DFT results

With HSE06 hybrid DFT, we obtain for the (010) facet of Nb2O5 (niobium(V) oxide) [P1, No. 1] (terminated by O (out of NbO) over Nb (out of NbO2), 2 O (out of NbO2), Nb (out of NbO) and 2 O, from the bulk band edges) a CBM depth below vacuum of 3.89 eV. In the lab, Nb2O5 (phase not stated) shows an electron affinity of 4.25 eV.

With HSE06 hybrid DFT, we obtain for the (010) facet of Al4Ba3O9 [P-1, No. 2] (terminated by Ba over O, from the bulk band edges) a CBM depth below vacuum of -0.33 eV.

Calculations on a defect pair of an As atom occupying a Si lattice site and a vacant O site in low quartz (silicon dioxide) with HSE06 hybrid DFT yield an Eb (energy released on pairing) for As_{Si}× + Va_{O}× -> (As_{Si}–Va_{O})× of 2.24 eV and an Eb (energy released on pairing) for As_{Si}′ + Va_{O}× -> (As_{Si}–Va_{O})′ of 1.19 eV.

With r2SCAN meta-GGA, we obtain for the (100) facet of half-Heusler AsCoTi [F-43m, No. 216] (terminated by half a plane of Co over TiAs) an isotropic surface stress f (tensile positive) of 2.0 N/m.

Calculations on O vacancy in NaBaP3O9 [P212121] (site 4a at 0.18 0.69 0.13) with HSE06 hybrid DFT (remark: further charges may be stable) yield a (2+/0) CTL above the VBM of 2.66 eV and a (2+/0) CTL below the CBM of 4.80 eV.

With r²SCAN+rVV10 with HSE06 band edges, we obtain for Br on S's site in Al4(P2S6)3 [C2] (site 4c at 0.08 0.02 0.76) an unpaired-electron count n_unp at a net charge of +1 of 0.00, an unpaired-electron count n_unp at a net charge of 0 of 1 and an unpaired-electron count n_unp at a net charge of -1 of 0.00.

Calculations on a Cl atom occupying a S lattice site in P-phase copper(I) tetrathiomolybdate (growth conditions most conducive to defect formation) with r²SCAN+rVV10 with HSE06 band edges yield an energy of formation for net charge +1 with the electron chemical potential at the VBM of 0.18 eV, an energy of formation for net charge 0 with the electron chemical potential at the VBM of 1.20 eV and an energy of formation for net charge -1 with the electron chemical potential at the VBM of 3.22 eV.

Calculations on the (11-1) facet of Na4P4O8N4H4·2H2O [C2/c, No. 15] (terminated by H (out of PONH3) over OH (out of NaO2NH2), H (out of NaO2H), O, NaO2 (out of NaO2H), NaONH (out of NaO2NH2), PH, Na, PONH2 (out of PONH3) and NaPO) with r2SCAN meta-GGA yield an E − E_VBM of occupied surface states of 0.20 eV, an unoccupied surface-state depth (Ec − Ess) of 0.22 eV and an isotropic surface stress f (tensile positive) of 0.0 N/m.